Computed values

| Compound | Space group | Case | Functional | Remark | Result |
|---|---|---|---|---|---|
| hydroxylated monoclinic HfO2(001) surface (7.6 bridging OH/nm²) | - | N atom (in C8H24N4Ta; bonded to 2 C and Ta; one of 2 alike) of the adsorbed product of the step O-H* + Ta(NMe2)5 → O-Ta(NMe2)4* + HNMe2, adsorbed at a surface density of 0.95 × 10¹⁴ per cm² | r2SCAN ΔSCF on r2SCAN+rVV10 geometries | not checked against measurements; the product may have lower forms | N 1s core-level shift referenced to N with 2 C neighbours and one Ta neighbour in Ta(NMe2)5 vapour, averaged over 5 such atoms -0.07 eV; initial-state part of the N 1s shift relative to N bonded to 2 C and Ta in gaseous Ta(NMe2)5, a mean over 5 such atoms 0.88 eV; final-state contribution to the N 1s core-level shift vs. N bonded to 2 C and Ta in gas-phase Ta(NMe2)5, averaged over 5 such atoms -0.95 eV |
| NH2 adsorbed on hydroxylated α-Al2O3(1-102), with 4.1 terminal OH and 4.1 bridging OH per nm² | - | undissociated, 0.82 molecules/nm² | r2SCAN+rVV10 | - | sum of the net atomic Bader charges over the adsorbate -0.08 e; adsorption-induced vacuum level shift -0.45 eV; size of the Hirshfeld-partitioned spin moment on the adsorbed species 0.81 Bohr magnetons |
| amorphous gallium zinc oxide with an atomic Ga:Zn ratio of 1:2 | - | O atom (bonded to 2 Ga and 1 Zn; 3.73 Å from the defect) at interstitial H (charge +1; as a hydroxyl; nearest metals Ga at 2.3 Å, Zn at 2.4 Å, Ga at 2.4 Å, Ga at 2.6 Å and Zn at 2.7 Å) | HSE06 on r2SCAN geometries | such values missed their lab check; a learned potential made the glass | ¹⁷O NMR quadrupolar coupling parameter C_Q 5.98 MHz |
| amorphous indium gallium oxide with an atomic In:Ga ratio of 1:5 | - | O atom (bonded to 2 Ga; to 1 In and 2 Ga without the defect; 1.42 Å from the defect) at an O vacancy (charge +2; the missing O was bonded to 3 Ga; nearest metals Ga at 1.9 Å, Ga at 2.2 Å, Ga at 2.8 Å, Ga at 3.0 Å and Ga at 3.3 Å) | LAK on r2SCAN geometries | such values missed their lab check; a learned potential made the glass; includes a lasting rearrangement of the glass | ¹⁷O NMR quadrupolar coupling parameter C_Q 4.04 MHz |
| β-Ga2O3(010) slab with a fluorinated surface holding 11.6 F per nm² | - | reaction Ga(dmae)2* + F* + Hdmae(g) → Ga(dmae)3* + HF(g) (dmae = 2-dimethylaminoethoxide) at a top Ga atom (originally bonded to 3 F and 2 O), cell area 1.37 nm² | RPBE//r2SCAN+rVV10 | not checked against measurements; a state may be metastable; crowded by its periodic images; the surface is metastable, as it has a lower form | ΔE of ligand uptake 1.46 eV |
| c-BN | - | complex formed by an O substitutional on N and a vacancy on the B sublattice, charge -1, spin 1/2, about Cs symmetry, nucleus: B with 4 N at 1.52 to 1.59 Å, 1.52 Å from the atom with the most spin, mean of 2 alike | HSE06 hybrid DFT | - | CQ(¹¹B) -0.46 MHz; asymmetry parameter η 0.82; Voronoi spin population of the atom -0.005 electrons; s-orbital spin population in the atom's PAW sphere -0.004 electrons; l = 1 component of the spin population in the atom's PAW sphere -0.011 electrons |
| amorphous TiSi2O6 | - | one Ar atom, at one cell's lowest site, centred 3.08 Å from the nearest atom of the undisturbed glass, closest contact Ar to O 3.13 Å, at rest | r2SCAN+rVV10 | a learned potential made the glass | rigid-host harmonic ω_max of the guest 90 cm⁻¹; ω_harm of the guest (2nd highest mode, fixed host) 50 cm⁻¹; 3rd largest harmonic wavenumber of the guest species with the host immobilized 30 cm⁻¹ |
| bare (100) surface of ZrN | - | ordered monolayer of the amine C4H11N (R-NH2 → RNH2*, R = butyl), 3.18 × 10¹⁴ molecules/cm², 1 per cell | r2SCAN+rVV10 on rev-vdW-DF2 geometries | this kind of calculation missed its lab check; such changes were mostly too negative | ΔWF upon coating -1.24 eV |
| aqueous Ga-P scission with H3PO4 as the etching species (Ga(OH)2(H2O)-PH2 cluster for GaP) | - | 1 further explicit water, [etchant] = 1 M, path with the metal binding the incoming group first | LC-ωPBE-D3(BJ)/SMD//B3LYP-D4 | this method missed its lab check; the metal has fewer neighbors than in many solids, so may react far more easily than its film; the metal may hold too few waters; ωB97M-V's barriers on metals are below measured ones | activation free energy at 25 °C (largest rise from the reactants or any earlier minimum) 46.8 kJ/mol; log₁₀(k_TST/s⁻¹) per bond (25 °C, [etchant] = 1 M) 4.6 |
| HfZrO4 | Pc | complex formed by an Y substitutional on Zr and an Y substitutional on Zr, polar orthorhombic phase, Hf and Zr in alternate (001) planes, charge -1, spin 1/2, about C1 symmetry, nucleus: Y with 7 O at 2.16 to 2.35 Å, part of the defect, 4.43 Å from the atom with the most spin | DD-PBE0 on HSE06 geometries | this charge is never the stable one | Voronoi spin population of the atom 0.000 electrons |
| amorphous In-Zn oxide (In:Zn = 1:3) | - | H atom (neighbours Zn at 1.62 Å (which has 3 O), In at 1.97 Å (6 O); nearest O at 2.52 and 2.67 Å) at an O vacancy holding one H (charge 0; as H on metal; the missing O was bonded to 2 In and 2 Zn; nearest metals In at 2.0 Å, Zn at 2.1 Å, Zn at 2.3 Å, In at 2.6 Å and Zn at 2.7 Å) | r2SCAN meta-GGA | a learned potential made the glass; it may ionize in a larger cell; this form is never the stable one in HSE06 | s-orbital spin population in the atom's PAW sphere 0.004 electrons |
| C in place of Si at the CoSi(001) (B20)/TaN(0001) (WC-type, Ta-terminated) coincidence interface | - | area per solute 1.54 nm², supercell with 8:21 surface cells, rotation angle 0°, in-plane strains in TaN of -0.5% and -1.5% | r2SCAN meta-GGA | this method missed its lab check; an idealized interface, with no sites tried inside the TaN; r2SCAN probably overstates its magnetism; may not be fully relaxed; the host has moments that may be an artifact; the interface was relaxed in a higher electronic state; the conductor would break within itself first | Δ(2γ_int) per solute atom in the Rice-Wang model, solute on the CoSi fracture surface (negative = embrittling) 1.28 eV; ΔW_sep/A, solute on the CoSi fracture surface 0.13 J/m² |
| non-crystalline In–Ga–Zn oxide with [In]:[Ga]:[Zn] = 3:1:1 | - | In atom (bonded to 5 O; 3.78 Å from the defect) at an O vacancy (charge +2; the missing O was bonded to 2 In and 1 Ga; nearest metals Ga at 2.1 Å, In at 2.2 Å, In at 2.3 Å, In at 3.1 Å and Zn at 3.4 Å) | LAK on r2SCAN geometries | such values missed their lab check, which had only other elements; a learned potential made the glass | ¹¹⁵In quadrupolar coupling constant C_Q -295 MHz |
| Mg_3 on Ru(0001) with 1 ML of H in fcc hollows | - | lowest-energy structure found, unreacted with the surface | RPBE | the same calculation in r2SCAN+rVV10 missed its lab check | binding energy per atom relative to isolated adatoms (positive = bound) 0.27 eV; single-atom removal energy, referenced to an isolated adatom on the surface 0.50 eV; E/atom above the bulk metal 0.17 eV; mean adsorption energy per atom relative to free atoms (positive = exothermic) 1.16 eV |
| missing O atom with H added, near the boundary of amorphous Al2O3 on amorphous InGa3Zn2O8 | - | at a depth of 1.2 Å in amorphous Al2O3 from interface 1 | HISS | one site in one model; one charge is only metastable; the defect moves or rebonds away from this site; the same calculation in HSE06 missed its lab check | Fermi level above the amorphous InGa3Zn2O8 VBM at which charge states +1 and 0 have equal formation energy 5.38 eV; Fermi level above the amorphous InGa3Zn2O8 VBM at which charge states +1 and -1 have equal formation energy 4.74 eV |
| uncovered (111) face of iridium | - | C atom (in CH3; bonded to 3 H, and to 2 Ir of the surface; one of 2 alike) of reacted SiMe3(NHSiMe3) (split into C4H13NSi2 (on Ir) and 2 × CH3 (on Ir)), adsorbed at a surface density of 0.98 × 10¹⁴ per cm² | PBEsol ΔSCF on r2SCAN+rVV10 geometries | not checked against measurements; other products may be lower | core-level C 1s binding-energy shift (relative to C bonded to 3 H and Si in gaseous SiMe3(NHSiMe3), after adding the adsorbate-free surface's work function) 0.56 eV |
| anatase cell of 16 TiO2 units with 1 Dy and 1 Ta occupying Ti positions | - | space group P1, fully optimized lattice, most stable atomic arrangement found, axes referred to ideal anatase with a ≤ b | DFT-LDA | not checked against measurements; includes local shifts around the defects | mean polar displacement Δ_Ti along a 0.001 Å; mean polar displacement Δ_Ti along b 0.015 Å; mean polar displacement Δ_Ti along c 0.002 Å |
| low-density a-InGaZnO4 (ρ = 5.53 g/cm³) | - | O atom (bonded to 1 Ga and 2 Zn; 3.48 Å from the defect) at interstitial H (charge +1; as a hydroxyl; nearest metals Ga at 2.3 Å, Zn at 2.4 Å, Zn at 2.5 Å, Zn at 2.5 Å and Ga at 2.9 Å) | r2SCAN meta-GGA | not checked against measurements; a learned potential made the glass; without the cell's charged background, about 0.2 eV higher per unit of positive charge; with the core hole its sign may differ | initial-state O 1s core-level binding energy shift relative to the O average in the defect-free film 0.11 eV; initial-state contribution to the O 1s binding energy shift, referenced to the same atom with no defect present 0.11 eV |
| sinoite (Si2N2O) | - | complex formed by a B substitutional on Si and a P substitutional on Si, charge +1, spin 1/2, about C1 symmetry, nucleus: Si with 1 O at 1.60 Å and 3 N at 1.70 to 1.81 Å, 1.81 Å from the atom with the most spin | HSE06 hybrid DFT | not fully relaxed | Voronoi spin population of the atom -0.003 electrons; s-orbital spin population in the atom's PAW sphere -0.003 electrons; l = 1 component of the spin population in the atom's PAW sphere -0.009 electrons; integrated d spin density inside the atomic PAW sphere 0.002 electrons |
| Si | - | complex formed by substitutional C and interstitial F, total magnetization (μB): 1 for q = 0, 0 for q = -1, metastable minimum for q = -1 | HSE06 hybrid DFT | one charge is never the lowest (negative U); one charge would lose its carrier to a band | mass-weighted structural difference ΔQ = (Σ mi ΔR_i²)^½ between charge states 0 and -1 2.03 amu^½ Å; max. atomic displacement, 0/-1 0.33 Å |
| shorted capacitor of tetragonal (P42/nmc) ZrO2 (100) between RuAl(110) electrodes | - | 8 cation planes thick, clamped to the polar phase's lattice, pseudocubic indices, fourfold axis in the plane along the polar phase's long axis, CsCl-type RuAl strained to fit the film, abrupt single-domain model | TASK on r2SCAN+rVV10 geometries | not checked against measurements | absolute value of the out-of-plane field Ez in the film 0.1 MV/cm |
| C | Fd-3m | Sc on C's site, net spin 1 μB at charge 0 and 0 μB at charge -1 | HISS | such values missed their lab check | spectral width of the emission at T = 0 K (e⁻ capture, initial q = 0) 0.16 eV; luminescence band width at 0 K for capture of a hole by the defect with charge -1 0.21 eV |
| ZnCl2 adsorbed on W(110) | - | - | RPBE//rev-vdW-DF2 | the same calculation in rev-vdW-DF2 missed its lab check on binding energies; some starts fell apart, so it may be short-lived | adsorption free energy in the harmonic approximation at 200 °C and 10 Pa -0.08 eV; adsorption free energy in the harmonic approximation at 300 °C and 10 Pa 0.14 eV; adsorption free energy in the harmonic approximation at 400 °C and 10 Pa 0.37 eV |
| hydroxylated α-cristobalite SiO2(101) (single silanols, 4.9 OH/nm²) | - | Sb atom (in C6H18ClGaSbSi2; bonded to Ga and 2 Si) of the adsorbed product of the step O-GaCl2* + Sb(SiMe3)3 → O-GaCl(Sb(SiMe3)2)* + SiMe3Cl (earlier: GaCl3 monomer binds at O-H and loses Cl as HCl), adsorbed at a surface density of 0.61 × 10¹⁴ per cm² | r2SCAN ΔSCF on r2SCAN+rVV10 geometries | not checked against measurements; the product may have lower forms; less sure, as electrons probably drifted into a level that the hole pulls down | core-level Sb 3d5/2 binding-energy shift (relative to Sb bonded to 3 Si in gaseous Sb(SiMe3)3) 0.41 eV; final-state (screening) part of the Sb 3d5/2 shift (relative to Sb bonded to 3 Si in gaseous Sb(SiMe3)3) -0.61 eV |
| a Si dangling bond (backed by three O) near the interface of SiO2 on Si0.75Ge0.25(110) strained to Si | - | 4.3 Å into the amorphous SiO2 from interface 2, total charge 0, reaction: Si• + H2S → Si-SH + H | RPBE | one path at one site in one model; the bonds that change differ from those named; an end point may not be fully relaxed; may include a change elsewhere in the stack; only one step of a longer route, starting from an intermediate; not checked against measurements | reverse barrier 0.18 eV |
| CH3CH2OH* → CH2CH2OH* + H* on Mo(110) precovered with 1.7 C6H6/nm² | - | A = 1.75 nm² | harmonic transition-state theory on RPBE//rev-vdW-DF2 | the reactant is unbound in this method, so this means little | log₁₀ of the forward rate constant kf (s⁻¹) at 200 °C 4.8; log₁₀ of the forward rate constant kf (s⁻¹) at 300 °C 6.1; log₁₀ of the forward rate constant kf (s⁻¹) at 400 °C 7.0 |
| the aqueous cleavage of the Ge-Sn bond of GeH2(OH)-SnH3 (a cluster model of GeSn) by F⁻ | - | 3 further explicit waters, etchant at 1 mol/L, direct path with no adduct | ωB97M-V/SMD//B3LYP-D4 | this method missed its lab check | gas-phase electronic energy component of the Gibbs free energy of activation at 25 °C -40.8 kJ/mol; continuum solvation component of the Gibbs free energy barrier at 25 °C 106.5 kJ/mol; zero-point energy contribution to the Gibbs free energy of activation at 25 °C -1.9 kJ/mol |
| Si dangling bond (backed by one Ge, one O and one Si) near the interface of HfO2/SiO2 on Si0.5Ge0.5(001) strained to Si | - | 0.7 Å into the Si0.5Ge0.5 from interface 1, the upper (001) face of Si0.5Ge0.5 against SiO2, total charge 0, reaction: among the atoms of Si• + H2S, a step that breaks Ge-Si, Hf-S and S-H and forms Si-H and Si-S | r2SCAN + transition-state theory with a kT/h prefactor | one path at one site in one model; a more direct path may be much lower; not checked against measurements | log10 of the zero-point-energy-corrected forward reaction frequency in Hz (s⁻¹) at 125 °C -9.8; log10 of the zero-point-energy-corrected forward reaction frequency in Hz (s⁻¹) at 400 °C -0.3; log10(k_rev/s⁻¹) with zero-point energy correction at 125 °C -9.4; log10(k_rev/s⁻¹) with zero-point energy correction at 400 °C -0.1 |
| Si(110) (rest of the surface covered with H) | - | reaction AsH2* + H* → AsH* + H2(g) (elimination from an adsorbed fragment; the group's H leaves with the other site's H) at two bonded surface atoms (Ge-AsH2 and Ge-H), simulation cell of area 1.25 nm² | RPBE//r2SCAN+rVV10 | not checked against measurements | reaction energy to the infinitely separated products, at the most favorable site found 1.03 eV |
| HF2⁻-mediated Sc–O bond scission in the Sc2O3 model cluster ScCl2(H2O)-OSc(OH)2(H2O) in water | - | with 3 extra explicit water molecules and 1 M etchant, route where the new group first attaches to the metal | ωB97M-V/SMD//B3LYP-D4 | this method missed its lab check; includes the metal's uptake of water; the metal may hold too few waters; forms with a further bridge, which can be much lower, were left out | Gibbs free energy of association of the separated reactants into the reactant complex at 25 °C -107.2 kJ/mol; first transition-state free energy referenced to the reactants at infinite separation (scandium–fluorine bond formation, 25 °C) -79.0 kJ/mol; Gibbs free energy at 25 °C of intermediate Int1 (after the metal binds a new ligand other than water, before bond cleavage) referenced to the infinitely separated reactants -149.5 kJ/mol; Gibbs energy of the Sc–F bond-forming transition state (TS2) at 25 °C measured from the reactants at infinite separation -112.8 kJ/mol; G(INT2) − G(separated reactants) at 25 °C (bond intact, new non-aqua ligand on the metal) -174.1 kJ/mol; Gibbs free energy of TS3 (2 H transfers) relative to the separated reactants at 25 °C -129.7 kJ/mol |
| reconstructed clean β-Si3N4(0001) surface after adsorption of 5.3 H/nm² | - | removal of one surface atom as NH3(g), cell area 1.50 nm² | HSE06//r2SCAN+rVV10 | not checked against measurements; a rebuilt layer, which a real surface needn't reach; an upper bound | ΔE_rem (minimum over sites found, any ligands supplied by the surface) 4.40 eV |
| otherwise H-covered Ge(001)-2×1 | - | reaction Si2Cl6(g) → SiCl3* + SiCl3* (dissociative adsorption) at the two atoms of one dimer (bare Ge and bare Ge), 2.56 nm² cell | r2SCAN+rVV10 | - | zero-point energy correction to the adsorption energy before reaction 0.01 eV |